DFT results

At the DD-r²SCAN level, Ti on the Zn site (TiZn) in zinc-blende ZnSe (μ_tot(q = +2) = 0 μB, μ_tot(q = +1) = 1 μB) (remark: such values missed their lab check) shows a lattice relaxation energy in charge state +2, starting from the relaxed structure of charge state +1 of 0.39 eV, a Huang–Rhys factor for lattice relaxation after the charge-state change +1 → +2, evaluated in charge state +2 of 17, an effective phonon energy ħΩ in charge state +2, along the +2/+1 configuration coordinate of 22 meV, a lattice relaxation energy in charge state +1, starting from the relaxed structure of charge state +2 of 0.42 eV, a Huang–Rhys factor for lattice relaxation after the charge-state change +2 → +1, evaluated in charge state +1 of 17 and an effective phonon energy ħΩ in charge state +1, along the +2/+1 configuration coordinate of 23 meV.
According to r²SCAN+rVV10, a Cl atom (bonded to B, and to Hf of the surface) of intact adsorbed BCl3 on (001)-oriented monoclinic HfO2 after surface hydroxylation (7.6 × 10¹⁴ OH/cm² in bridging sites) (coverage 0.95 × 10¹⁴ cm⁻²) has a r(Cl-B) of 1.97 Å, a Cl–Hf bond length to the surface of 2.73 Å and a Δz above the uppermost heavy atom of the adsorbate-free surface of 1.5 Å.
At the r²SCAN+rVV10 level, the etch step *Al + *OH + HI(g) → *Al-I + H2O(g) (HI turning OH into H2O) on AlN(10-10) with all top-layer Al and N atoms singly terminated by OH and H, respectively (periodic slab with a lateral area of 0.93 nm²) (remark: the surface is metastable, as it has a lower form) shows a Al-I distance in the product between the atoms that were meant to bond of 4.00 Å.
According to rev-vdW-DF2//r²SCAN+rVV10, the reaction Cu* + SMe2(g) → Cu(SMe2)* at a top Cu atom (originally bonded to 4 Cl) on CuCl2(001) (1.67 nm² cell) (remark: not checked against measurements; a lower magnetic state may exist; a state may be metastable; its electronic state is in doubt) has a ΔE_uptake of the ligand of -0.60 eV.
According to PBEsol, Co [P63/mmc] (in uniaxial strain normal to (10-10), lateral lattice held) (remark: past the first instability in PBEsol) has an energy relative to the unstrained structure at 15% tensile strain of 205.9 meV/atom, an energy relative to the unstrained structure at 18% tensile strain of 274.4 meV/atom, an energy relative to the unstrained structure at 21% tensile strain of 346.3 meV/atom, an energy relative to the unstrained structure at 24% tensile strain of 420.2 meV/atom, an energy relative to the unstrained structure at 27% tensile strain of 495.4 meV/atom and an energy relative to the unstrained structure at 30% tensile strain of 570.7 meV/atom.
According to rev-vdW-DF2, the transition state for diffusion of F into the Rh(100) surface (1.7 F atoms/nm², between its most stable site on the surface and that 2.15 to 4.3 Å deep) (remark: the saddle leads to a state with a displaced host atom) has a height h of F above the top atoms of the bare surface of -2.56 Å, a shortest F–Rh distance of 2.03 Å and a net Bader charge of F of -0.64 e.
According to PBEsol (partly with r²SCAN force constants) + T-matrix and Boltzmann transport, Cr on the Ga site (CrGa) in corundum-type gallia (neutral charge state, spin moment 3 μ_B, defect density 1×10²⁰ cm⁻³, orientationally averaged) (remark: the same calculation in r2SCAN missed its lab check; leaves out scattering by the defect's spin or reorientation) has a lattice thermal conductivity reduction at 300 K of 2.1 % and an extra thermal resistivity at T = 300 K of 1.4 m K/kW.
According to r²SCAN+rVV10//rev-vdW-DF2, the reaction Al(Me-amd)I* → Al(Me-amd)* + I* on Al-terminated Ni2Al3(10-11) (Me-amd: N,N'-dimethylacetamidinate) (remark: this method puts whole depositions too far uphill) has a reaction energy E_rxn, non-interacting separate adsorbates of 0.04 eV.